DFT results

When a (100) slab of AuAsTe (space group P1̄, No. 2) (11.8 Å film) is calculated with HSE06 hybrid DFT, the calculated energy gap is 0.00 eV. When Ca₂Pd₃Bi (space group R3̄m, No. 166) is calculated with PET-OMat-S (machine-learned potential), the single-crystal elastic constant C44 is 16.91 GPa and the ν_VRH is 0.361. When nitrogen-site sulfur (S_N) (next to 4 Hf and 2 Zr) in ordered Hf₀.₂Zr₀.₆Ti₀.₂N (space group I4mm, No. 107) (1 in 25) is calculated with r2SCAN+D3(BJ), the substitution energy E_sub is 2.73 eV. When a (112̄0) slab of ordered K₀.₅Na₀.₅CuTe (space group P3̄m1, No. 164) (6.6 Å film) is calculated with r2SCAN+SOC (remark: doubtful: it includes the strain energy of another functional's geometry), the surface energy σ is 0.43 J/m².